Calculated properties

- a-InGaZnO (In:Ga:Zn = 1:1:2), Zn atom (bonded to 4 O; 3.32 Å from the defect) at interstitial H (charge -1; as H on metal; nearest metals Zn at 1.7 Å, In at 2.0 Å, Zn at 2.5 Å, Ga at 3.1 Å and Zn at 3.1 Å): HSE06 on r2SCAN geometries (remark: such values missed their lab check; a learned potential made the glass; usually not the lowest form at this charge; the sign means little, as η is near 1) ⁶⁷Zn NQCC (C_Q) 15.5 MHz
- zinc blende GaN doped with 4.17% Y on the cation sites, zero pressure, one Ga$_{46}$Y$_{2}$N$_{48}$ SQS: r2SCAN+rVV10 volume per cation site 23.10 Å³
- α-Al$_{2}$O$_{3}$ (R$\bar{3}$c), substitutional phosphorus on the aluminum site, charge -3, spin 1/2, about C1 symmetry, nucleus: O with 4 Al at 1.79 to 2.02 Å, 2.78 Å from the atom with the most spin: r2SCAN on HSE06 geometries (remark: this charge is never the stable one; in a test radical the isotropic part was over 25% off the all-electron value) isotropic hyperfine interaction with the oxygen-17 nucleus -26.9 MHz, A$_{dip}$(¹⁷O) (A∥ = A$_{iso}$ + 2A_dip) -5.20 MHz
- polar orthorhombic (Pca21) Hf$_{0.5}$Zr$_{0.5}$O$_{2}$ with Ti on 12.5% of the cation sites, (001) film, 0% epitaxial strain, one Hf$_{14}$Zr$_{14}$Ti$_{4}$O$_{64}$ SQS supercell: DFT (LDA) (remark: not checked against measurements) lattice parameter a 5.171 Å, b-axis lattice parameter 4.953 Å, lattice constant c 4.983 Å
- a-SiO$_{2}$ (normal density, bond-switching model), one Ar atom, saddle-point configuration at one amorphous cell's Si8O8 ring bottleneck, nearest atom 2.03 Å from the center in the gas-free matrix, minimum penetrant–matrix distance Ar–O 2.62 Å: r2SCAN+rVV10 (remark: the glass is a bond-switching model) highest harmonic normal-mode frequency of the gas species with the glass network fixed 260 cm⁻¹, 2nd highest harmonic eigenfrequency of the guest with the glass immobilised 110 cm⁻¹
- the gas-phase protolysis TaF5 + (CH3)2NNH2 → Ta(CH3N(CH3)NH)F4 + HF: transition-state theory with Eckart tunneling on PW6B95-D3(BJ)//ωB97X-D3(BJ) (remark: the same calculation in ωB97M-V missed its lab check on rates; the pair may be trapped as a complex) log₁₀ of the second-order rate constant (cm³ molecule⁻¹ s⁻¹) in the infinite-pressure limit at 100 °C -15.8, log₁₀ of the second-order rate constant (cm³ molecule⁻¹ s⁻¹) in the infinite-pressure limit at 200 °C -15.6, log₁₀ of the second-order rate constant (cm³ molecule⁻¹ s⁻¹) in the infinite-pressure limit at 300 °C -15.5, log₁₀ of the second-order rate constant (cm³ molecule⁻¹ s⁻¹) in the infinite-pressure limit at 400 °C -15.4
- cleavage by H$_{3}$PO$_{4}$ in water of the Si–N bond of a corner Si(NH$_{2}$)-NH unit in the silicon nitride cage cluster Si$_{4}$(NH)$_{6}$ with its remaining corners capped by H, microsolvated by 3 extra waters, 1 mol/L etchant, associative route, not the most favorable path found: r2SCAN-D4/SMD//B3LYP-D4 (remark: this method missed its lab check; ωB97M-V's Si-N barriers are far below those from measured etch rates) Gibbs free energy barrier at 25 °C (largest rise from the reactants or any preceding minimum) 27.5 kJ/mol
- interstitial-C-containing asymmetric Σ27 GB in bcc W, planes (1 $\bar{4}$ 1)/($\bar{1}$1 $\bar{4}$ 5), misorientation angle 35.4°, ML-potential energy ranking 11 of 77 (1 = lowest energy), solute loading 0.78 atoms per nm²: DFT-PBEsol (remark: not checked against measurements) segregation energy relative to the most stable bulk W site (negative = bound) -2.38 eV